Within r2SCAN, SrHgRuO5 in P63/m is found to have a c-axis hole effective mass of 46 m₀. CuGa2Te4 in P-42m was studied in r2SCAN+rVV10, where its enthalpy of formation equals -0.28 eV/atom. Fe3RhPt12 in P4/mmm was studied in r2SCAN, where its Fe 3d PDOS per atom integrated over occupied states equals 6.4, its band center ε_3d − E_F of occupied Fe states equals -4.16 eV, its Rh 4d PDOS per atom integrated over occupied states equals 8.2, its band center ε_4d − E_F of occupied Rh states equals -2.55 eV, its Pt 5d PDOS per atom integrated over occupied states equals 9.0 and its band center ε_5d − E_F of occupied Pt states equals -3.68 eV. Within r2SCAN, Mg2Ag8Au in C2/m, monoclinic is found to have a mean Bader charge on magnesium atoms of 1.55 e, a mean Bader charge on silver atoms of -0.34 e and a mean Bader charge on gold atoms of -0.40 e. Within r2SCAN, MgZrCoIr in F-43m, cubic (remark: metallic, and in good metals electrons carry most of the heat) is found to have a bulk modulus divided by modulus of rigidity of 2.22, a longitudinal sound velocity of 4.92 km s⁻¹, a shear wave velocity of 2.61 km s⁻¹, a Debye sound velocity v_D of 2.92 km s⁻¹, a Debye characteristic temperature of 346 K and a minimum lattice contribution to the thermal conductivity of 0.90 W/(m K). MoCrIr2 in Pmm2, orthorhombic was studied in r2SCAN (remark: metallic, and in good metals electrons carry most of the heat), where its bulk modulus divided by modulus of rigidity equals 1.78, its longitudinal sound velocity equals 5.62 km s⁻¹, its shear wave velocity equals 3.19 km s⁻¹, its Debye sound velocity v_D equals 3.54 km s⁻¹, its Debye characteristic temperature equals 436 K and its minimum lattice contribution to the thermal conductivity equals 1.1 W/(m K). Within r2SCAN+rVV10, Ag5PTe2Se4 in Amm2, orthorhombic is found to have a Drude plasma frequency of 2.39 eV, a root mean square (RMS) electron velocity on the Fermi surface of 5.95 ×10⁵ m/s, an interconnect figure of merit ρλ of 55.2 ×10⁻¹⁶ Ω m², a smallest principal plasma frequency of 0.82 eV, a maximum plasma frequency of 3.74 eV and a figure of merit ρλ along the optimal transport axis of 25.7 ×10⁻¹⁶ Ω m². PbHgS2 in R-3m, rhombohedral was studied in r2SCAN+rVV10, where its m_e* (DOS) equals 1.5 m₀, its conduction band effective density of states N_c at 300 K equals 4.4e+19 cm^-3, its ΔE to next CB equals 1.50 eV, its hole effective mass equals 0.88 m₀, its valence band DOS mass equals 5.0 m₀ and its effective DOS N_v (T = 300 K) equals 2.8e+20 cm^-3.